Calculated properties

InAuTe2 (space group P21) by PBEsol → shortest distance between two atoms 2.630 Å
(001) NiCoSi surface (space group Pnma), film thickness 14.0 Å by optB86b-vdW (remark: doubtful: it includes the strain energy of another functional's geometry) → surface energy 2.5 J/m²
Na3LiN12 (space group C2/m) by HSE06 → computed band gap 5.3 eV
HfCrCN (space group P4/mmm), Pb_Hf, 1 out of 8 by r²SCAN → density of states within about 0.4 eV of the Fermi level 0.171 states/eV per atom, net spin moment of the cell 0.000 μB, largest spin moment on one atom 2.552 μB
ScMnFeB2 (space group I-4m2), neutral N interstitial, 25-atom cell by r²SCAN → density of states within about 0.4 eV of the Fermi level 0.455 states/eV per atom, spin polarisation near the Fermi level -0.94 %, net spin moment of the cell 16.55 μB, largest spin moment on one atom 2.086 μB
Ga3AlP3As (space group Pmm2), neutral Ga vacancy (site 3 of 3), 32-atom cell, from the pure elements by HSE06 (remark: doubtful: it includes the strain energy of another functional's geometry) → formation energy 4.7 eV
Hg4S2SeTe (space group Pmm2), As substituting for Se, 1 in 4 by HSE06 → computed gap between filled and empty levels 0.000 eV
Na2H6PtO6 (space group P-3), sheet, 1-layer slab by HISS+SOC → electron affinity 0.9 eV
(010) Ca5SrSe6 surface (space group C2/m), film thickness 6.3 Å by r²SCAN+D3(BJ) → computed smallest direct gap 1.491 eV
(111) Pt3Co surface (space group Pm-3m), film thickness 6.6 Å by PBEsol → density of states within about 0.2 eV of the Fermi level 1.528 states/eV per atom, spin polarisation near the Fermi level -51.65 %, largest spin moment on one atom 2.086 μB
InAg2Zr (space group P4mm), neutral Ag_In, 32-atom simulation cell, with respect to the elemental phases by PBEsol → formation energy 0.4 eV
IrBaGe3 (space group I4mm), Si_Ge (4-fold site), 1 out of 15 by HSEsol → density of states within about 0.4 eV of the Fermi level 0.323 states/eV per atom
CaScZn4 (space group F-43m), Hf substituting for Sc, 1 in 4 by r²SCAN → substitution energy 0.9 eV
(110) PtSr2H6 surface (space group Cmce), film thickness 5.1 Å by r²SCAN → ionization potential 4.5 eV
(100) Ba2SbSnP surface (space group P21/m), film thickness 7.4 Å by GW (G0W0@r²SCAN) → computed band gap 1.5 eV
GaAl3N4 (space group Cc), O substituting for N (site 4 of 4), 1 in 16 by r²SCAN → lattice constant a 10.82 Å, lattice constant b 6.226 Å, lattice constant c 5.390 Å, mean distance from the doped site to its 4 nearest neighbours 1.975 Å, change in volume per atom 0.498 %